Compound	System	Theory	Remark	Half the slab's total excess 2D stress along the 5.04 Å lattice vector (tensile positive) [N/m]	Excess stress per surface transverse to the 5.04 Å cell edge (positive values tensile) [N/m]	Magnitude of the excess shear stress per face along the 5.04 Å cell edge [N/m]
a free-standing (001) film of 5 cation layers cut from polar orthorhombic (Pca21) Hf0.5Zr0.5O2	polar axis c, Hf and Zr in alternate planes, bare, faces named by its polarization as cut	r²SCAN+rVV10	not checked against measurements; the film left that phase as it relaxed, and what it became depends on the search	0.58	5.43	0.66
substrate-free HfO2 film 4 cation layers thick, cut parallel to the (001) plane of the tetragonal P42/nmc crystal	indexing cell: 3.6 × 3.6 × 5.2 Å, surface substitution: O → 2 F, count on each face: 2 per 25 Å² cell	r²SCAN+rVV10	not checked against measurements; the film left that phase as it relaxed, and what it became depends on the search	-1.40	1.81	0.02